{"compound": "YSc3InN5", "space_group": "I4mm", "system": "(110) surface, 4.6 Å film", "method": "GGA-PBE", "remark": "doubtful: it includes the strain energy of another functional's geometry", "surface formation energy [J m⁻²]": 0.9}
{"compound": "hcp Al", "space_group": "P63/mmc", "system": "(10-10) surface, 14.8 Å film", "method": "EAM (force field)", "surface formation energy [J m⁻²]": 0.9, "experimental value": "Al (Fm-3m): mean surface energy 0.98 J/m² (crystal-vapor)"}
{"compound": "TlVC2", "space_group": "R3m", "system": "(11-20) surface, 5.2 Å film", "method": "DFT-LDA", "surface formation energy [J m⁻²]": 1.7}
{"compound": "C1 N2 Zr3 (001)", "space_group": "Immm", "system": "slab thickness = 9.8 Å", "method": "GGA-PBE", "remark": "doubtful: it includes the strain energy of another functional's geometry", "surface formation energy [J m⁻²]": 2.4}